Compound, Space group, System, Functional, Remark, Result
TiGe2O6, C2, "(001) surface, 5.8 Å film", MACE-MPA-0 (machine-learned potential), -, E_surf 1.28 J/m2
(0001) beta-Ge3N4 surface, P6_3/m, film thickness 4.6 Å, GGA-PBE, -, EA 5.59 eV
(110) CoCuAl surface, I4mm, film thickness 6.0 Å, GGA-PBEsol, -, D(E) averaged from about 0.2 eV below to about 0.2 eV above EF 1.038 states/eV per atom; spin polarisation of the electronic states near the Fermi level -50.59 %; highest spin magnetic moment among all atomic sites 0.877 Bohr magnetons
(010) CoNiAl5 surface, Cm, film thickness 4.2 Å, GGA-PBEsol, -, D(E) averaged from about 0.2 eV below to about 0.2 eV above EF 0.735 states/eV per atom
CoNiGeSi, Pmc21, "(010) surface, 17.4 Å film", MACE-MPA-0 (machine-learned potential), -, E_surf 2.06 J/m2
ZrPtSi, Pnma, "neutral Si on the Pt site (SiPt), 24-atom host supercell", GGA-PBE, -, theoretical energy gap between occupied and unoccupied states 0.000 eV
CsRbSnI6, F-43m, "neutral vacancy on the Rb sublattice (VRb), 36-atom supercell, referenced to the pure elements", GGA-PBEsol, -, E_f 3.84 eV
TaN, P-62m, "(10-10) surface, 11.9 Å film", r2SCAN+SOC, -, E_surf 2.96 J/m2
NbReSi, P31m, "neutral vacancy on the Si sublattice (VSi) (6-fold site), 27-atom supercell, referenced to the pure elements", PET-OMAD-S (machine-learned potential), -, E_f 1.92 eV
Ge3Si3N8, Imm2, -, GGA-PBE, doubtful: it includes the strain energy of another functional's geometry, E_f -0.35 eV per atom
Ga3Sc2AlP5N, P31m, -, GGA-PBEsol, -, D_calc 3.421 g/cm3; average nearest-neighbor distance 2.236 Å; a-axis length 6.705 Å; c-axis lattice parameter 6.169 Å; average distance between N and its 4 nearest neighbours 2.014 Å; average distance between P and its 4 nearest neighbours 2.439 Å
AlInGa2O6, R3, -, GGA-PBE, doubtful: it includes the strain energy of another functional's geometry, mixing energy relative to InGaO3 and AlGaO3 in the R3c structure 18.36 meV atom⁻¹
LaLuSc2Al4O12, C2/m, -, GGA-PBE, doubtful, conduction-band effective mass 0.50 m_0
HfSnO4, Cmmm, "(100) surface, 10.1 Å film", HSE06@PBE, -, theoretical Eg 2.91 eV
(101) LaFeSi surface, P4/nmm, film thickness 10.5 Å, r2SCAN meta-GGA, doubtful: it includes the strain energy of another functional's geometry, E_surf 1.42 J/m2
Li2Mg3As2S, P4/mmm, "Sb substitutional on As (SbAs), 1 in every 8 substituted", AM05, doubtful: it includes the strain energy of another functional's geometry, substitutional energy 0.54 eV
(100) Na5Cl3Br2 surface, C2/m, film thickness 9.1 Å, r2SCAN meta-GGA, doubtful: it includes the strain energy of another functional's geometry, E_surf 0.25 J/m2
RhIr3O8, Cmmm, "iridium-site bismuth (site 2 of 2), 1-in-6 replacement", PET-MAD-S 1.6 (machine-learned potential), -, substitutional energy 0.68 eV
Cu2SSe, P3m1, -, PBE+D3(BJ), -, average volume per atom 17.8 Å3/atom
Fe3Ge, Pm-3m, "(111) surface, 8.4 Å film", DFT-LDA, -, net magnetic moment μ 1.75 μB/atom
HfO2, P42/nmc, "(100) surface, 5.3 Å film", GGA-PBEsol, -, average nearest-neighbor distance 2.077 Å; film thickness t from the outermost nuclear positions 3.682 Å; closest atom–atom distance 2.034 Å
(0001) Re3Ni surface, P6_3/mmc, film thickness 8.7 Å, optB88-vdW, -, D(E) averaged from about 0.2 eV below to about 0.2 eV above EF 0.632 states/eV per atom
W2MoS4Se2, -, "P substitutional on Se (PSe) (next to 2 Mo and 1 W) in a sheet, 1 in every 6 substituted", revTPSS, doubtful, workfunction 5.86 eV
(110) TaNbC2 surface, P4/mmm, film thickness 6.6 Å, GGA-PBEsol, doubtful: it includes the strain energy of another functional's geometry, E_surf 1.68 J/m2